Pu2Pt2Ga (space group P4/mbm) was studied in PET-OMat-S (machine-learned potential) (remark: not the ground state), where its bulk modulus K equals 96 GPa.